A calcium dopant on a samarium site in M-fergusonite samarium tantalate was studied in r2SCAN meta-GGA, where its defect electron-phonon coupling strength (Huang-Rhys S) equals 24.4 and its acceptor emission bandwidth at RT equals 0.69 eV.